First-principles data

formula, space group, theory, Eb (hydrogenic donor) [meV], donor Bohr radius [Å], static relative permittivity εr screening a point charge
ZnAlAsS, No. 160, r²SCAN, 30.4, 24.2, 9.8